Ga1 N1, pair made of Fe substituting for Ga and Cd substituting for Ga, charge 0, spin 2, about C1 symmetry; r2SCAN on HSE06 geometries; net spin on all the Cd atoms: 0.00 electrons; net spin on all the Fe atoms: 3.53 electrons; net spin on all the Ga atoms: 0.13 electrons; net spin on all the N atoms: 0.34 electrons
rutile GeO2, Cd substituting for Ge, charge 0, spin 1, about D2h symmetry; PBEsol on HSE06 geometries (remark: not a gapped ground state in this method); net spin on all the Cd atoms: 0.29 electrons; net spin on all the Ge atoms: -0.01 electrons; net spin on all the O atoms: 1.72 electrons